We ran r2SCAN on D022 VAl3 in I4/mmm (at 6 GPa) and found that its average Fermi velocity is 2.340 10⁵ m/s.
We ran PBEsol on NbC in P63/mmc (on the lattice of NbN) (remark: doubtful) and found that its average Fermi velocity is 4.427 10⁵ m/s.